Crystal, Symmetry, System, Method, Remark, Result
Y2RhAl4Ge2, I4/mmm, "(101) surface, 8.1 Å film", LDA, -, calculated energy gap 0.00 eV
CsNaPb2Br6, #146, "V_Na[0], 40-atom cell", HSE06, -, calculated widest band gap in the vicinity of the Fermi level 2.891 eV; calculated HOMO-LUMO gap 0.000 eV
MoRh2Al, #123, "(110) facet, 4.0 Å film", r2SCAN, -, vacuum work function 4.70 eV
Rb3CrH6, Fm-3m, "neutral Rb vacancy (12-fold site), 40-atom cell, from the pure elements", LDA, doubtful: it includes the strain energy of another functional's geometry, formation energy E_f 2.64 eV